First-principles data

orthorhombic PbCo(SeO₃)₂ in Pna2₁ was studied in r2SCAN+U, where its nearest neighbours (Se–O) equals 1.66 Å, its nearest neighbours (Co–O) equals 2.02 Å and its nearest neighbours (Pb–O) equals 2.50 Å.
tetragonal VPt₉Sn₂ in P4/mmm was studied in DFT (r2SCAN), where its nearest neighbours (Pt–Pt) equals 2.74 Å, its nearest neighbours (V–Pt) equals 2.74 Å and its nearest neighbours (Pt–Sn) equals 2.81 Å.
Within DFT (r2SCAN), trigonal Li₃HoSb₂ in P3̄m1 is found to have a nearest neighbours (Li–Sb) of 2.72 Å, a nearest neighbours (Li–Li) of 2.81 Å and a nearest neighbours (Ho–Sb) of 3.15 Å.
Within DFT (r2SCAN), tetragonal Ta₂Ru₅AlB₂ in P4/mbm is found to have a nearest neighbours (Ru–B) of 2.16 Å, a nearest neighbours (Ru–Al) of 2.56 Å and a nearest neighbours (Ta–B) of 2.58 Å.
NaSrBiBr6 in P-31c was studied in r2SCAN+rVV10, where its nearest neighbours (Bi–Br) equals 2.87 Å, its nearest neighbours (Na–Br) equals 2.98 Å and its nearest neighbours (Sr–Br) equals 3.03 Å.
hexagonal Y₂Au₃Al₆ in P6̄2m was studied in DFT (r2SCAN), where its nearest neighbours (Au–Al) equals 2.51 Å and its nearest neighbours (Y–Au) equals 3.21 Å.
monoclinic La₆P₅Te in C2/m was studied in r2SCAN+rVV10, where its nearest neighbours (La–P) equals 2.92 Å and its nearest neighbours (La–Te) equals 3.19 Å.
trigonal CaScPt₂Ga₂ in P3̄m1 was studied in DFT (r2SCAN), where its nearest neighbours (Pt–Ga) equals 2.52 Å, its nearest neighbours (Sc–Pt) equals 2.89 Å and its nearest neighbours (Ca–Ga) equals 3.24 Å.
Within DFT (r2SCAN), hexagonal BaPdAl₉ in P6₃/mmc is found to have a nearest neighbours (Pd–Al) of 2.57 Å and a nearest neighbours (Ba–Al) of 3.44 Å.
Within DFT (r2SCAN), MgTiZn4 in Pmmm is found to have a nearest neighbours (Zn–Zn) of 2.43 Å, a nearest neighbours (Ti–Zn) of 2.86 Å and a nearest neighbours (Mg–Zn) of 2.89 Å.
tetragonal Ta₂Ru₃In in P4/mmm was studied in DFT (r2SCAN), where its nearest neighbours (Ta–Ru) equals 2.68 Å and its nearest neighbours (Ru–In) equals 2.83 Å.
Within DFT (r2SCAN), Na2EuO3 in C2/c is found to have a nearest neighbours (Eu–O) of 2.21 Å and a nearest neighbours (Na–O) of 2.37 Å.